First-principles data

Crystal  Symmetry  Case  Method  Remark  Result
Mn3 Nb2 Sc1  P4/mmm  -  r2SCAN+SOC  doubtful: the cells may be in different spin or electronic states, so their differences needn't come from the stated change  net magnetic moment 0.6 μB/atom
Al1 Au1 Zr1  F-43m  (001) biaxial strain, ε = +2%  DFT-r2SCAN  -  energy relative to the unstrained cell 9.829 meV/atom; mean in-plane stress, positive in tension 3.740 GPa
Pd2 Sn2 Sr1  I4/mmm  -  TM  -  volume 23 Å³/atom
ordered ZnS<sub>0.25</sub>Se<sub>0.5</sub>Te<sub>0.25</sub>  Pmm2  [100], [010] shear strain component = +2.4%  DFT-PBEsol  -  lowest optical phonon at the zone centre (negative if imaginary) 49.91 cm⁻¹
Ag1 Cd2 Ga1 Te4  I-42m  -  optPBE-vdW  -  volume 34 Å³/atom
ordered Rb<sub>0.5</sub>Li<sub>0.5</sub>Br  Immm  -1.5% uniaxial deformation along [100]  DFT-PBEsol  -  lowest optical phonon at the zone centre (negative if imaginary) 20.81 cm⁻¹; mean electronic relative permittivity 2.825; long-wavelength refractive index (mean over directions) 1.681
Ba1 Cd2 O3  P-3m1  -  DFT-r2SCAN  -  mean distance to the nearest neighbour 2.454 Å; lattice constant a 3.552 Å; lattice constant c 8.450 Å; mean distance from the Ba site to its 6 nearest neighbours 2.643 Å
antifluorite sodium selenide  Fm-3m  -  GW (G0W0@r2SCAN)  -  calculated band gap 3.9 eV